- BaCuSi [P4/nmm]: r²SCAN+SOC mean density of states in a window of roughly ±0.2 eV centred on EF 0.484 states/eV per atom
- Li₃NaN₁₂ [C2/m, monoclinic]: HSE06 (remark: doubtful: it includes the strain energy of another functional's geometry) mixing energy relative to LiN₃ and NaN₃ in the C2/m structure 11.87 meV per atom
- IrSiTe(001) [P2₁/c, monoclinic], 14.5 Å slab: WC (remark: doubtful: it includes the strain energy of another functional's geometry) surface energy σ 1.2 J/m2
- Ni₂Hf₂Mg [P4/mbm, tetragonal]: r²SCAN+rVV10 mean density of states in a window of roughly ±0.2 eV centred on EF 0.658 states/eV per atom